Calculated properties

Compound & Symmetry & Case & Method & EA [eV] \\
\hline
Ge3Si (010) surface & Pmm2, no. 25 & H-passivated thin film, t = 6.5 Å & mBEEF & 3.68 \\
GaAlNSb (010) surface & Cc, no. 9 & 11.2 Å thick film & DFT-PBEsol & 3.99 \\
MgCd2STe2 (010) surface & Cm, no. 8 & 4.4 Å thick film & DFT-PBEsol & 3.40 \\
Na4OI2 (100) surface & I4/mmm, no. 139 & 9.3 Å thick film & HISS & 1.84 \\